Computed values

HSE gives InPd$_2$Ti(10$\bar{1}$0) surface (space group P6$_3$/mmc) (film thickness 7.6 Å) (remark: doubtful: it includes the strain energy of another functional's geometry) a surface energy of 1.68 J m⁻².
PET-OMat-S (machine-learned potential) gives GaScMg(0 0 1) surface (space group Pnma) (film thickness 12.5 Å) a surface energy of 1.18 J m⁻².
MEAM (force field) gives the (110) surface of Mn (space group Pm-3n) (8.5 Å film) a surface energy of 1.42 J m⁻².
PET-OMAD-S (machine-learned potential) predicts that PdK$_2$S$_2$(1 0 0) surface (space group Pbam) (film thickness 10.2 Å) has a surface energy of 0.54 J m⁻².
GGA-PBEsol gives CuNi$_3$Fe$_2$(1 0 1) surface (space group P4/mmm) (film thickness 12.1 Å) a surface energy of 2.64 J m⁻².
HSE12 predicts that Zn$_3$Au$_3$Ca(0001) surface (space group P6$_3$/m) (film thickness 8.4 Å) (remark: doubtful: it includes the strain energy of another functional's geometry) has a surface energy of 0.87 J m⁻².
optPBE-vdW gives the (010) surface of Y3Ir (space group Pnma) (13.8 Å film) (remark: doubtful: it includes the strain energy of another functional's geometry) a surface energy of 1.05 J m⁻².
HSE gives RhIrGe$_4$(1 1 0) surface (space group I4$_1$/amd) (film thickness 4.2 Å) (remark: doubtful: it includes the strain energy of another functional's geometry) a surface energy of 1.05 J m⁻².
WC predicts that aluminum orthovanadate(1 1 0) surface (space group Cmcm) (film thickness 4.5 Å) (remark: doubtful: it includes the strain energy of another functional's geometry) has a surface energy of 0.71 J m⁻².
HSE gives the (001) surface of Hf2TaGe6 (space group C222) (13.8 Å film) (remark: doubtful: it includes the strain energy of another functional's geometry) a surface energy of 1.78 J m⁻².
GGA-PBEsol gives the (11-20) surface of RuAgCu2 (space group P3m1) (8.0 Å film) a surface energy of 1.71 J m⁻².
MACE-MPA-0 (machine-learned potential) gives GaAg$_3$Pd$_4$(1 0 0) surface (space group I4/mmm) (film thickness 10.4 Å) a surface energy of 1.02 J m⁻².
HSE gives GaCuMn(11$\bar{2}$0) surface (space group P$\bar{6}$m2) (film thickness 8.1 Å) (remark: doubtful: it includes the strain energy of another functional's geometry) a surface energy of 1.18 J m⁻².
r²SCAN predicts that AlNiGd(10$\bar{1}$0) surface (space group P$\bar{6}$2m) (film thickness 17.7 Å) has a surface energy of 1.49 J m⁻².
DFT-LDA gives B8 magnesium telluride(11$\bar{2}$0) surface (film thickness 8.4 Å) (remark: doubtful: it includes the strain energy of another functional's geometry) a surface energy of 0.47 J m⁻².
GGA-PBEsol predicts that Ni$_5$Co$_4$(1 0 0) surface (space group I4/mmm) (film thickness 11.0 Å) has a surface energy of 2.82 J m⁻².